Simulation summary

At the r2SCAN+rVV10 level, a Si DB with three O nearest neighbours near the Si(001)/SiO2 interface (model #3) (3.6 Å into the amorphous SiO2 from interface 2, total charge 0, reaction: Si-H + HCl → Si-Cl + H2) (remark: one path at one site in one model; not checked against measurements) shows a forward barrier of 1.57 eV, a reverse barrier of 2.08 eV and a reaction energy (final less initial state) of -0.52 eV.
According to DFT (PBEsol), cubic Y2O3 (#206) (bixbyite-type structure, in tension along [110], other stresses relaxed) (remark: not checked against measurements) has an engineering tensile strain at the peak stress of 17.5 %.
At the RPBE-D3//r2SCAN+rVV10 level, EtOH adsorbed on fluorinated α-Al2O3(0001), with 5.1 terminal F and 5.1 bridging F per nm² (coverage 0.73 per nm², intact) (remark: not checked against measurements; a bond of the surface opens) shows an adsorption energy (negative if bound) of -1.34 eV.
According to rev-vdW-DF2, NH3 adsorbed on Ir(111) precovered with 2.9 CH2CHCH2 per nm² (1.03 nm² cell) has a shortest bond from adsorbate N to surface Ir of 2.16 Å and a longest N-H bond length within the adsorbate of 1.03 Å.
According to r2SCAN with semicore states, an In atom (bonded to 6 O at 2.06 to 2.44 Å) in amorphous In-Ga-Zn oxide (In:Ga:Zn = 2:1:2) (defect-free, quenched sample 7) (remark: such values missed their lab check, which had only other elements; a learned potential made the glass) has a quadrupole coupling C_Q of ¹¹⁵In of 259 MHz.
At the r2SCAN with HSE06 band edges level, Sn on Al's site in Ga3AlP4 (P-43m) (an ordered alloy) (remark: a further charge may be stable; this method missed its lab check) shows a highest stable charge of 1 e and a lowest stable charge of 0.00 e.
At the r2SCAN+rVV10 level, atomic Br adsorbed on bare monoclinic ZrO2(-111) (coverage 0.75 per nm²) (remark: not checked against measurements) shows an adsorption energy (negative if bound) of -1.31 eV and an adsorption energy (against half a free Br2 molecule) of -0.14 eV.
According to DFT (PBEsol), Nb on Ga's site in beta-Ga2O3 (C2/m) (octahedral Ga site, charge +1, 1 unpaired electron) has a distance from Nb to O (the nearest O) of 1.97 Å, a stretching force constant between Nb and O (the nearest O) of 10.2 eV/Å², a distance from Nb to O (the 2nd to 3rd nearest O) of 2.00 Å, a stretching force constant between Nb and O (the 2nd to 3rd nearest O) of 10.5 eV/Å², a distance from Nb to O (the 4th nearest O) of 2.05 Å and a stretching force constant between Nb and O (the 4th nearest O) of 5.9 eV/Å².
According to optB88-vdW//rev-vdW-DF2, the transfer of one hydrogen atom from AlH(CH3)2* to the surface, leaving Al(CH3)2*, on Al/Sc-terminated Al3Sc(111) with Sc preadsorbed at an areal density of 10.3 nm⁻² (1.16 nm² cell) (remark: the same calculation in rev-vdW-DF2 missed its lab check on clean surfaces' barriers; the program warned about an electronic state; it may split as it lands) has an activation barrier from the adsorbed reactant of 0.15 eV.
At the optB88-vdW//rev-vdW-DF2 level, the reaction SiH4* → SiH3* + H* on Co/Si-terminated CoSi(100) precovered with 4.3 PF3 per nm² (1.17 nm² cell) (remark: the same calculation in rev-vdW-DF2 missed its lab check on clean surfaces' barriers) shows an activation barrier from the adsorbed reactant of 0.16 eV, a reverse activation barrier from the separately adsorbed products of 0.12 eV and an energy of the transition state relative to the gas-phase reactant of -0.86 eV.
According to ωB97M-V/SMD//B3LYP-D4, the second transition state in the aqueous cleavage of the Si-O bond of Si(NH2)2(OH)-OSiH3 (a cluster model of silicon oxynitride) by HF with HCl (3 further explicit waters, etchant at 1 mol/L, its parts already together, associative path; at this point: H transfer) has a Si-O Wiberg bond order (bond to the leaving group) of 0.69, an intrinsic atomic orbital charge on the central Si of 1.87 e and an intrinsic atomic orbital charge on the leaving O of -1.02 e.
At the r2SCAN molecular dynamics level, the recoil ejection of H from the surface of Si0.5Ge0.5(100)-(2×1), with one H on each dimer atom (kick along the outward normal to the H atom, which has 1 H-Si bond to the surface and lies 0.08 Å below the highest atom, 1.22 nm² cell at 0 K) (remark: not checked against measurements) shows a threshold recoil energy of 3.61 eV and a ratio of the threshold recoil energy to the frozen-atom removal energy of 1.03.
At the DFT (r2SCAN) level, B diffusion along the Σ3 (110) twist grain boundary in bcc Mo (remark: this method missed its lab check) shows a migration barrier of the interstitial B (along [1-12]) of 1.68 eV and a migration barrier of the interstitial B (along [1-1-1]) of 1.93 eV.
According to HSE06 ΔSCF on r2SCAN+rVV10 geometries, an N atom (bonded to 2 C and Si, and to Zn of the surface) of intact adsorbed SiMe3(NMe2) on bare zinc-blende ZnS(110) (coverage 0.82 per nm²) (remark: its lab check passed, but had no case like this) has a core-level N 1s binding energy (from the vacuum level of the adsorbate-free surface, calibrated to one measured line) of 404.61 eV.
According to TASK, an N vacancy near the interface of Si3N4 on the polar faces of GaN (6.0 Å into the GaN from interface 2, the N face, (000-1), of GaN against Si3N4, at a site bonded to 4 Ga) (remark: one site in one model; one charge is only metastable; the same calculation in HSE06 missed its lab check) has a transition level above valence band of GaN (+3/+1) of -0.06 eV and a transition level above valence band of GaN (+2/+1) of -0.13 eV.
At the harmonic transition-state theory on RPBE//rev-vdW-DF2 level, the reaction RuH2(PF3)4* → RuH(PF3)4* + H* on Al-terminated RuAl(100) precovered with 14.9 Al per nm² (1.61 nm² cell) (remark: the layer is metastable; may be too fast, as any rise to the separated fragments isn't counted) shows a log10 of the reaction probability per collision from the gas (300 °C) of -10.3.
According to RPBE, F diffusion along the Σ5 (001) twist grain boundary in bcc W (remark: the same calculation in r2SCAN missed its lab check) has a migration barrier of the interstitial F (along [310]) of 0.78 eV and a migration barrier of the interstitial F (along [-130]) of 0.78 eV.
At the r2SCAN on r2SCAN+rVV10 geometries level, a surface O atom (bonded to H and Hf, and to Hf of the adsorbate; donating an H bond to O; 2.7 Å below the adsorbate-free surface's top heavy atom) beside the adsorbed product of the step O-H* + O-HfCl3* → (O)2HfCl2* + HCl (earlier: HfCl4 binds at O-H and loses Cl as HCl) on a-HfO2 (6.7 OH/nm²) (coverage 0.84 per nm²) (remark: one small patch, and a learned potential made the glass; the product may have lower forms) shows a Bader charge of O (ground state) of -1.30 e and a Bader charge of O (with the core hole, counting its charge) of -0.86 e.
At the HSE06 on r2SCAN+rVV10 geometries level, Pca2₁ HfO2 with Y on 6.25% and Ta on 6.25% of the cation sites ((001) film at 0% biaxial strain, one quasi-random Hf28Y2Ta2O64 cell, uniform polarization reversal with oxygen crossing the cation planes, through Pbcm) shows a calculated band gap (at the transition state) of 5.32 eV.
According to LAK on r2SCAN geometries, an In atom (bonded to 6 O at 2.09 to 2.53 Å) in a-In-Zn-O (cation ratio In:Zn = 1:2) (defect-free, quenched sample 7) (remark: such values missed their lab check, which had only other elements; a learned potential made the glass) has a quadrupole coupling C_Q of ¹¹⁵In of 360 MHz.
At the r2SCAN on r2SCAN+rVV10 geometries level, the reaction Zn-O + H2 → Zn-H + H-O of one molecule with one Zn-O bond in amorphous InGaZnO4 (at the bond with the lowest transition state found) (remark: barely checked against measurements; a learned potential made the glass; probably about 0.2 eV too low, to judge by coupled cluster on molecules; the search is unsure in glasses with a metal; reducing the cations instead may be far more favourable) shows an activation barrier (from the molecule's lowest state beside the bond) of 0.92 eV.
According to r2SCAN+rVV10, the band of the symmetric La-O stretch of OH bonded to Hf and two La (mixed with the antisymmetric La-O stretch of O bonded to Hf and three La; skeletal bend at Hf bonded to two Cl and four O; one mode per cell) at the reacting site after the step O-HfCl3* + H2O → O-HfCl2(OH)* + HCl (earlier: HfCl4 binds at O-H and loses Cl as HCl) on (0001)-oriented hexagonal La2O3 with a hydroxylated surface (OH coverage: 10.0 nm⁻²) (1.2 nm² cell) (remark: such values missed their lab check in r2SCAN+rVV10; one of several forms of this termination; the product may have lower forms; less sure, as it couples to atoms that were held) has a harmonic wavenumber of 319 cm-1 and a harmonic wavenumber with D in place of H of 311 cm-1.
According to DFT (r2SCAN), an extra Pt atom in amorphous Si3N4 (charge +1, mean over cells' lowest sites) (remark: a learned potential made the glass; the guest binds to a flaw of the glass in some cells) has a Bader charge of Pt of 0.08 e and a net spin moment of 1 μB.
According to TASK, a Ge vacancy near the interface of SiO2 on relaxed Si0.25Ge0.75(001) (4.7 Å into the Si0.25Ge0.75 from interface 2, at a site bonded to 3 Ge + 1 Si) (remark: one site in one model; includes a wider rearrangement of the stack; not converged with the cell's size; a broken-symmetry spin state; the same calculation in HSE06 missed its lab check) has a transition level above valence band of Si0.25Ge0.75 (-1/-2) of 0.58 eV.